Computed values

compound & space group & system & functional & result \\
\hline
monoclinic MgInGaSnN₄ & Pm & - & GGA-PBEsol & shear modulus (Hill average) 66.51 GPa; Young's modulus (Hill average) 172.3 GPa \\
Cr3Ir & Pm-3n & +1.6% uniaxial strain along [110] & r²SCAN & density of states within about 0.2 eV of the Fermi level 1.444 states/eV per atom; energy relative to the unstrained cell 2.545 meV/atom; uniaxial stress, positive in tension 4.098 GPa \\
Ge3SiO8 & C2/m & +1.5% shear strain between [100] and [010] & rigid-ion Morse (force field) & energy relative to the unstrained cell 1.030 meV/atom; shear stress 2.409 GPa \\
trigonal copper indium aluminum oxide (Cu₂InAlO₄) & P3̄m1 & - & DFT-LDA & formation energy -1.81 eV/atom \\